Calculated properties

rhombohedral LaAlO3 (space group R-3c), Mg on Al's site next to a vacancy of O, in its lowest form at each charge; DD-r2SCAN (remark: rough, as the host's stress is far from linear; not checked against measurements); pressure derivative of the (0/-1) level position above the valence-band maximum 2 meV/GPa; d[E_C − ε(0/-1)]/dP -11 meV/GPa
quartz (SiO2) (space group P3221, trigonal), Li_i-B_Si associate, most stable geometry for each charge state; DFT-HSE06 (remark: energies and stresses disagree on it; not checked against measurements); pressure derivative of the (+1/0) level position above the valence-band maximum -73 meV/GPa; d[E_C − ε(+1/0)]/dP 178 meV/GPa